α-cristobalite SiO2(101) with a single-silanol density of 4.9 nm⁻², band of the O-H stretch of hydrogen-bonded OH bonded to Hf and Si (one mode per cell) at the reacting site after the step O-HfCl3* + H2O2 → O-HfCl2(OOH)* + HCl (earlier: HfCl4 binds at O-H and loses Cl as HCl), 1.6 nm² cell | r²SCAN+rVV10 (remark: such values missed their lab check in r2SCAN+rVV10; the product may have lower forms) | ω_harm 3496 1/cm | harmonic frequency with H replaced by D 2548 1/cm